At the DFT-PBEsol level, V<sub>3</sub>Si<sub>4</sub>Ge<sub>2</sub> in No. 5 shows a theoretical VBM–CBM gap of 0.00 eV.
According to HSE06+D3(BJ), Mg<sub>2</sub>In<sub>2</sub>S<sub>3</sub>Te<sub>2</sub> in No. 164 has a theoretical minimum direct energy gap of 2.318 eV.
At the DFT (LDA) level, body-centered cubic Nb (+5.4% shear deformation between [110] and [001]) shows a near-Fermi-level density of states (DOS, window half-width ≈ 0.2 eV) of 1.465 states/eV per atom and a mean magnitude of the group velocity on the Fermi surface of 5.744 10⁵ m/s.
According to SevenNet-l3i5 (machine-learned potential), Ba<sub>3</sub>SrZn<sub>3</sub>F<sub>14</sub> in No. 157 has a formation energy per atom of -3.27 eV per atom.